DFT results

1. tetragonal Cs2AgF4, (100)-oriented surface, t_film = 11.1 Å: HSE06 computed band-gap energy 0.00 eV [experimental value: bulk Cs2AgF4 (phase not stated): optical gap = 2.2 eV (optical absorption)]